Calculated properties

With DFT (r2SCAN), we obtain for a TaB/ZnO (000-1) Schottky junction an areal energy density of the interface of -0.65 J m-2.

Calculations on the PdAs2 (100)/ZrTe3 (001) interface with r²SCAN+rVV10 yield an ideal work of separation (W_sep) of 0.53 J m-2, a shortest interatomic distance across the interface of 2.73 angstrom and a ΔΦ (PdAs2 relative to ZrTe3) of 0.36 eV.

Calculations on I-42d MgGeAs2(100) on P-4m2 AlInP2(001) [zincblende (100)], fit 4 with hybrid DFT (HSE06) (remark: not checked against measurements) yield a valence band offset of MgGeAs2 with respect to AlInP2 of 0.30 eV and a conduction band offset of MgGeAs2 with respect to AlInP2 of -0.36 eV.

Calculations on 1L-MoSi2N4 in contact with IrTe2 with r²SCAN+rVV10 with HSE06 band edges (remark: this method failed a lab check: a barrier's change between two contacts, against spectra) yield an n-type barrier height of 1.359 eV and a p-type barrier height of 1.018 eV.